First-principles data

When a single Ni adatom on Mo(110) under 1.5% of biaxial compression is calculated with r2SCAN+rVV10, the adatom–Mo bond length (shortest) at the most stable site is 2.38 angstrom, the elevation above the unadsorbed surface's outermost atom at the energetically lowest site is 1.77 angstrom, the Bader charge in the most favourable adsorption site is -0.39 e and the abs(m<sub>s</sub>) of the adatom from Hirshfeld partitioning, lowest-energy adsorption site is 0.00 μ_B.